With r2SCAN+rVV10 with HSE06 band edges, we obtain for B1 MgO(100) contacted by body-centered cubic Mo(100), fit 2 (remark: this method failed a lab check: a barrier's change between two metals on one substrate) an n-type barrier height of 1.81 eV and a p-type barrier height of 4.88 eV.

Calculations on cubic CuI(111)B contacted by hexagonal Ti(0001), fit 3 with r2SCAN+rVV10 with HSE06 band edges (remark: this method failed a lab check: a barrier's change between two metals on one substrate) yield an n-type barrier height of 1.80 eV and a p-type barrier height of 0.753 eV.

Calculations on the interface between Sc and Ge(001) with r2SCAN with HSE06 band edges yield an n-type barrier height of 0.0422 eV and a p-type barrier height of 0.610 eV.

Calculations on Fm-3m Ag(100) on 4H SiC(10-10) with r2SCAN+rVV10 with HSE06 band edges (remark: this method failed a lab check: a barrier's change between two metals on one substrate) yield an n-type barrier height of 1.91 eV and a p-type barrier height of 1.23 eV.